1. InN (P63mc) with Si on 6.25% of the In sites (2.0×10²¹ cm⁻³), periodic array of neutral dopants, at the undoped r2SCAN lattice, no spin-orbit coupling: LAK on r²SCAN geometries (remark: not checked against measurements) number of free electrons per dopant 1
2. Ga-Zn-O in the amorphous phase (Ga:Zn at. ratio 5:1), O atom (neighbours Ga at 1.88 Å (which has 5 O), Zn at 1.91 Å (4 O), Ga at 2.01 Å (5 O)), quenched structure 3, no defects, broadening of 1 eV, energy axis shifted so the ZnO peak matches experiment: LAK with a full core hole on r²SCAN geometries (remark: such values missed their lab check; a learned potential made the glass) onset of the O K-edge absorption (where the cross-section reaches 0.25 Mb) 531.86 eV, centroid of the O K-edge absorption (over 528 to 548 eV) 538.74 eV, peak energy of the O K-edge absorption (1st of 2 peaks) 533.7 eV, peak energy of the O K-edge absorption (2nd of 2 peaks) 539.5 eV